Computed values

Crystal	Space group	Method	Debye temperature Θ_D from the average sound velocity [K]
Sc4InGaN6	P2/m	PBEsol	688.0
BeZn3S4	P3m1	PBEsol	397.9
rhombohedral BeZn4S3Se2	R3m	PBEsol	339.2
tetragonal Ag2ZnTiTe4 (silver zinc titanium telluride)	I-4	PBEsol	141.7
trigonal Mg2Cd3HgS6 (magnesium cadmium mercury sulfide)	P3m1	PBEsol	228.3
orthorhombic KCuO (potassium copper oxide)	Cmcm	HSE03	197.3
monoclinic Pb2Sn2Te3Se	Cm	PET-OMAD-S (machine-learned potential)	179.4
monoclinic InB3N4	Cm	PBEsol	802.7